Cr2F5 (space group C2/c) / r2SCAN meta-GGA / net magnetic moment μ: 1.00 μB per atom
orthorhombic CuMnAs (space group Pmm2) / r2SCAN meta-GGA / net magnetic moment μ: 1.14 μB per atom
NiO (nickel monoxide), sheet / GGA-PBEsol / net magnetic moment μ: 0.47 μB per atom
cubic MgMn2S4 (space group Fd-3m) / DFT-LDA / net magnetic moment μ: 0.57 μB per atom
monoclinic Pb2CoVO6 (space group C2/m) / PBE+U / net magnetic moment μ: 0.00 μB per atom
tetragonal V2NiGaN (space group P4/mmm), in the unit cell of Mn2NiGaN / GGA-PBEsol / net magnetic moment μ: 0.00 μB per atom
LiNbO3-type manganese metatitanate, (0001) in-plane biaxial strain of -3% / r2SCAN meta-GGA / net magnetic moment μ: 0.00 μB per atom
triclinic KCoP2O7 (space group P-1) / r2SCAN meta-GGA / net magnetic moment μ: 0.00 μB per atom
rhombohedral Pd3Ni4 (space group R3m), AFM, alternating (11-20) planes / GGA-PBEsol / net magnetic moment μ: 0.00 μB per atom
orthorhombic Zr11VO24 (space group Pmm2), (001) in-plane biaxial strain of +2% / HSEsol / net magnetic moment μ: 0.03 μB per atom
orthorhombic VAsF (space group Cmmm) / r2SCAN+D3(BJ) (remark: not the ground state) / net magnetic moment μ: 0.67 μB per atom
orthorhombic Fe4Co (space group Fmmm) / DFT-LDA / net magnetic moment μ: 2.14 μB per atom
orthorhombic Mn2RuCo (space group Pmmm) / GGA-PBE / net magnetic moment μ: 1.32 μB per atom
BaFeSn2O6 (space group P4/mmm) / GGA-PBEsol / net magnetic moment μ: 0.40 μB per atom
CoIr2RuSi4 (space group Pm), at 6 GPa / GGA-PBEsol / net magnetic moment μ: 0.03 μB per atom
hexagonal LaRu3Pb2 (space group P6/mmm), pressure: 3 GPa / vdW-DF2 / net magnetic moment μ: 0.03 μB per atom
rhombohedral Li4CoAuIn2 (space group R3m) / r2SCAN+rVV10 / net magnetic moment μ: 0.23 μB per atom
RbNiHfF7 (space group Cmcm) / PBE+U / net magnetic moment μ: 0.20 μB per atom
alpha-cobalt metal / GGA-PBE / net magnetic moment μ: 1.57 μB per atom [observed: saturation moment per atom 1.7 μB (0 K)]
orthorhombic Co3Ni3Cu2 (space group Pmm2), (100) in-plane biaxial strain of +1% / GGA-PBEsol / net magnetic moment μ: 0.81 μB per atom
TiCrSe2 (space group P-3m1) / GGA-PBE (remark: doubtful) / net magnetic moment μ: 0.99 μB per atom
orthorhombic Ti3TaO8 (space group Immm) / GGA-PBEsol / net magnetic moment μ: 0.04 μB per atom
rhombohedral MnVO3 (space group R-3), pressure: 6 GPa / GGA-PBE / net magnetic moment μ: 0.80 μB per atom
trigonal Cu2CdSnO4 (space group P-3m1), (0001) in-plane biaxial strain of +1.5% / GGA-PBEsol / net magnetic moment μ: 0.08 μB per atom
rhombohedral CuCrS2 (copper chromium disulfide) (space group R3m) / LAK / net magnetic moment μ: 0.75 μB per atom
cubic CaCo3Mn4O12 (space group Im-3) / PBE+U / net magnetic moment μ: 1.05 μB per atom
LuTiSi2O7 (space group C2/c) / HSE06 hybrid DFT / net magnetic moment μ: 0.09 μB per atom
rhombohedral BiRuFe2O6 (space group R3), under +1.8% shear between [0001] and [1-100] / GGA-PBE / net magnetic moment μ: 0.10 μB per atom
MgCdCo2O4 (space group P3m1) / GGA-PBE (remark: not the ground state) / net magnetic moment μ: 0.75 μB per atom
TiVO4 (space group I-4m2), +2% biaxial strain in the (110) plane, other dimensions held / PBEsol+U / net magnetic moment μ: 0.17 μB per atom
hexagonal CoZn (space group P-6m2) / WC / net magnetic moment μ: 0.62 μB per atom
orthorhombic Pb2FeNbO6 (space group Pmm2), AFM, alternating (100) planes / HSEsol / net magnetic moment μ: 0.00 μB per atom